Formula & Space group & Case & Theory & Remark & Result & experimental value \\
\hline
HfV$_{3}$S$_{3}$Se$_{5}$ & Pm & on the lattice of HfPt3S3Se5 & PBEsol+DMFT & - & largest lasting moment of a d shell in the paramagnet 1.372 μB; largest instantaneous moment of a d shell 2.089 μB; mass enhancement of the quasiparticles 2.197 & - \\
Rb$_{2}$InGaH$_{4}$ & Amm2 & on the lattice of K2InGaH4 & HISS & - & theoretical smallest direct gap 1.976 eV & - \\
ω-Ti & - & +2.4% uniaxial strain along [1-100] & vdW-DF-cx & - & mean Fermi velocity 2.035 10⁵ m/s & - \\
NaLiSn2Br6 & R3 & - & MS0 & - & formation energy -1.17 eV per atom & - \\
La2Br4ICl & Amm2 & +2.4% shear strain between [010] and [100] & PBEsol & - & energy relative to the unstrained cell 1.133 meV/atom; shear stress 0.468 GPa & - \\
Ag$_{2}$ZnSn & Cmmm & - & PBEsol & - & lowest optical phonon at the zone centre (negative if imaginary) 20.55 cm⁻¹ & - \\
CoTeI & Pmmn & at 1 GPa & rVV10 & - & density of states within about 0.2 eV of the Fermi level 0.547 states/eV per atom & - \\
ScMoFe$_{4}$ & F$\bar{4}$3m & - & PET-OMat-S (machine-learned potential) & - & volume 13.1 Å³ per atom & - \\
SrS$_{2}$ & Immm & - & PBEsol+D3(BJ) & doubtful: it includes the strain energy of another functional's geometry & formation energy -1.54 eV per atom & - \\
KAlS$_{2}$ & Ama2 & - & HSE06 & - & theoretical band gap 4.20 eV & - \\
SnGe$_{2}$Si$_{5}$ & P$\bar{4}$2m & +1% uniaxial strain along [001] & r2SCAN & - & mean transverse strain -0.265 % & - \\
PrMn$_{2}$Ge$_{2}$ & I4/mmm & - & PBEsol & doubtful: the run may have ended in a false, metastable or unconverged electronic or spin state & lattice constant a 3.912 Å; lattice constant c 10.89 Å & a = 4.117, c = 10.902 Å (ThCr2Si2 type, powder, X-ray diffraction) \\
RbOsF6 & R-3 & on the lattice of KOsF6 & SevenNet-0 (machine-learned potential) & without LO-TO splitting & highest zone-center phonon 609 cm⁻¹ & - \\
La$_{3}$H$_{2}$FCl$_{6}$ & Cm & - & vdW-DF2 & - & energy of mixing from LaHCl2 and LaFCl2 in the R3m structure 1.039 meV/atom & - \\
MnCo2Sn & Fm-3m & +1.12% shear strain between [110] and [001] & HSE06 & doubtful; without LO-TO splitting & highest zone-center phonon 232 cm⁻¹ & - \\
InGa2PSb2 & Cm & - & M06 & - & theoretical band gap 0.72 eV & - \\
Ca$_{3}$NbN$_{3}$ & Cmcm & - & PBEsol & - & formation energy -1.13 eV per atom & - \\
Sr2LuPO6 & Fm-3m & started as C2/m & r2SCAN & - & volume 11.7 Å³ per atom & - \\
chalcopyrite CdSnP2 & I-42d & - & r2SCAN & - & density 4.766 g/cm³; mean distance to the nearest neighbour 2.536 Å; lattice constant a 5.934 Å; lattice constant c 11.60 Å; mean distance from the Sn site to its 4 nearest neighbours 2.522 Å & density = 4.85 g/cm³ (chalcopyrite, 298 K, X-ray), a = 5.9, c = 11.518 Å (chalcopyrite, 298 K) \\
Ga$_{3}$AlAsSbP$_{2}$ & Pmm2 & - & HISS+SOC & - & theoretical band gap 1.48 eV & - \\
ZrGeO$_{4}$ & I4$_{1}$/amd & - & r2SCAN+D3(BJ) & - & hole mass (harmonic mean over directions) 2.552 m_e & - \\
BeHgGeTe4 & I-4 & - & SevenNet-0 (machine-learned potential) & - & shear modulus (Hill average) 9.69 GPa; Young's modulus (Hill average) 25.96 GPa; elastic constant C11 36.56 GPa; elastic constant C12 24.77 GPa; elastic constant C13 21.76 GPa; elastic constant C33 33.19 GPa & - \\
TiPtS$_{2}$Se$_{2}$ & P$\bar{3}$m1 & at 1.5 GPa & HSE06+D3(BJ) & without LO-TO splitting & highest zone-center phonon 365 cm⁻¹ & - \\
Sc$_{3}$Os$_{2}$Au & P4/mmm & - & SCAN+rVV10 & - & volume 16.9 Å³ per atom & - \\
SnZnSe2 & Pmmn & - & r2SCAN & - & median energy of the optical transitions 2.744 eV & - \\
WGe$_{5}$C$_{6}$ & C222 & - & PBEsol & - & bulk modulus 178 GPa & - \\
RbCdTlCl$_{6}$ & P312 & on the lattice of CsCdTlCl6 & PET-MAD-S 1.6 (machine-learned potential) & without LO-TO splitting & highest zone-center phonon 228 cm⁻¹ & - \\
CdTi & P$\bar{6}$m2 & on the lattice of MgTi & HSE12 & - & theoretical band gap 0.00 eV & - \\
Ca$_{3}$ZnO$_{4}$ & Cmmm & - & MACE-MPA-0 (machine-learned potential) & - & shear modulus (Hill average) 48.34 GPa; Young's modulus (Hill average) 126.6 GPa; Poisson's ratio (Hill average) 0.309; longitudinal speed of sound in a polycrystal 6.660 km/s; transverse speed of sound in a polycrystal 3.501 km/s; elastic Debye temperature 494.0 K & - \\
YAu$_{3}$Ge & P4mm & - & HSE06 & - & volume 20.4 Å³ per atom & - \\
MnNi$_{2}$Ga & P4/mmm & - & PBEsol & - & volume 11.7 Å³ per atom & - \\
Ni$_{3}$Si & I4/mmm & - & PET-OMat-S (machine-learned potential) & - & volume 10.7 Å³ per atom & - \\